Calculated properties

| Formula | Case | Functional | Remark | Overall activation energy with desorption included, taken as the largest climb from any state to a later one [eV] |
|---|---|---|---|---|
| Nb(110) with 0.8 Cl per nm² on its terrace | etch step *NbCl3 + *Cl → NbCl4(g) (the Nb is an adatom, and takes Cl from the terrace), 1.23 nm² cell | r²SCAN+rVV10 | not checked against measurements; a higher saddle may lie on the way; the open-shell product is less sure | 6.36 |